formula; case; theory; remark; optical effective mass of the electrons [m_e]; unscreened plasma energy [eV]
AlSb (F-43m) with a substitutional selenium concentration of 1.1×10²¹ cm⁻³ (6.25% of the antimony sublattice); ordered neutral dopants, r2SCAN+rVV10 lattice parameters of the pristine host, spin-orbit coupling neglected; LAK on r2SCAN geometries; "the same calculation in HSE06 missed its lab check; the mass is rough, as the band is strongly mixed; the sampled k-points may miss some valleys"; 0.452; 1.81
Br-doped 2H-WSe2 (P63/mmc) with 2.08% of Se sites substituted (6.7×10²⁰ cm⁻³); bulk layered compound, periodic impurities in the neutral charge state, lattice vectors from r2SCAN+rVV10 before doping, SOC off; LAK on r2SCAN+rVV10 geometries; "the same calculation in HSE06 missed its lab check; the sampled k-points may miss some valleys"; 0.633; 1.21